Simulation summary

Ho(OH)2Cl in P21/m, monoclinic / r2SCAN+rVV10 / me*: 0.99 m₀
C10H12CdN10O4S2 in P21/c, monoclinic / r2SCAN+rVV10 / me*: 20.00 m₀
C14H12N2O5 in P-1, triclinic / r2SCAN+rVV10 / me*: 19.00 m₀
NaLiHg2Cl6 in R-3, rhombohedral / r2SCAN+rVV10 / me*: 0.58 m₀
bayerite aluminum hydroxide in P21/c, monoclinic / r2SCAN+rVV10 / me*: 0.45 m₀
Ac2FeIrO8 in P-1 / r2SCAN+U / me*: 2.80 m₀
Ca8N4S in F-43m, cubic / r²SCAN / me*: 1.70 m₀
C14H13PS in P21 / r2SCAN+rVV10 / me*: 3.60 m₀
AgMoBrCl6 in P1, triclinic / r2SCAN+rVV10 / me*: 2.00 m₀
CuB4O7 in Cmcm / r²SCAN / me*: 12.00 m₀
CsK2TlBr4 in P2/m / r2SCAN+rVV10 / me*: 0.67 m₀
Ra3MnO5 in I4/mcm, tetragonal / r2SCAN+U / me*: 38.00 m₀
CaCu2Si8O20 in P-421c / r²SCAN / me*: 40.00 m₀
C14H11CsO4 in C2/c, monoclinic / r2SCAN+rVV10 / me*: 6.20 m₀
Rb3AcTa2O8 in P-3m1 / r²SCAN / me*: 0.50 m₀
SrAsSe3 in P21/c, monoclinic / r2SCAN+rVV10 / me*: 1.80 m₀
Ho2O2S (holmium oxysulfide) in P-3m1, trigonal / r²SCAN / me*: 0.67 m₀
FeZr(PO4)3 in Pna21, orthorhombic / r2SCAN+U / me*: 47.00 m₀
C30H28N6NiO4S2 in P-1, triclinic / r2SCAN+rVV10 / me*: 6.00 m₀
Nb3V(PO4)6 in P1 / r2SCAN+U / me*: 7.00 m₀
Ba3Hf2Se7 in I4/mmm, tetragonal / r2SCAN+rVV10 / me*: 0.25 m₀
Cs3OBr in P63/mmc / r2SCAN+rVV10 / me*: 0.38 m₀
Nd3S2Cl5 in P21/c / r2SCAN+rVV10 / me*: 2.80 m₀
AgBiF4 in I41/amd, tetragonal / r²SCAN / me*: 1.30 m₀
K2IF5 in P-1, triclinic / r²SCAN / me*: 3.90 m₀
C8H6Cl2Cu2N4 in P21/c, monoclinic / r2SCAN+rVV10 / me*: 3.60 m₀
Ba4FeRh2O9 in P321, trigonal / r2SCAN+U / me*: 2.30 m₀
PuTiCl6 in C2/m, monoclinic / r2SCAN+U+rVV10 / me*: 4.50 m₀
LaCuSe2 in P21/c, monoclinic / r²SCAN / me*: 0.49 m₀
hexagonal lithium antimonide in P63/mmc, hexagonal / r²SCAN / me*: 0.30 m₀
SrAg2PdF6 in P21/c, monoclinic / r²SCAN / me*: 11.00 m₀
CuUO4 (copper uranate) in P21/c, monoclinic / r²SCAN / me*: 3.60 m₀